- bare Mo(110) surface, reaction MoCl3* → MoCl2* + Cl* (further dissociation; following MoCl5 → MoCl4* + Cl* and then MoCl4* → MoCl3* + Cl*; the grafted Mo is bonded to three Mo of the surface), 1.12 nm² cell: RPBE//r2SCAN+rVV10 (remark: not checked against measurements) reaction energy ΔE -0.51 eV, reaction energy for forming the product at the most favourable site found -0.93 eV
- scission of surface-bound CCHC(CC)CHCHCC into surface-bound CCHCCHCHCC and C2 on Ru(0001): r2SCAN+rVV10//rev-vdW-DF2 (remark: not checked against measurements) ΔE of reaction with adsorbates at infinite separation 0.03 eV
- amorphous SiO2 surface bearing 4.1 OH groups per nm², reaction O-H* + SiH(NMe2)3 → O-SiH(NMe2)2* + HNMe2 (SiH(NMe2)3 = tris(dimethylamino)silane), 1.45 nm² cell: rev-vdW-DF2//r2SCAN+rVV10 (remark: not checked against measurements; one patch of a glass that a learned potential made; the slab has a lower form) reaction energy with the products still adsorbed, referenced to the separated reactants -1.13 eV, energy of the separated products relative to the separated reactants -0.92 eV, desorption energy E_des of the gas-phase product 0.21 eV
- BH3* dissociation to BH2* + H* on B/Rh(111) with 23.8 B atoms/nm², 1.01 nm² cell: optB88-vdW//rev-vdW-DF2 (remark: not checked against measurements; the surface itself rearranges; the layer rearranges into a lower form than its reference; an adsorbed state may be short-lived; the layer has a lower arrangement that the search missed) ΔE of reaction with adsorbates at infinite separation 0.07 eV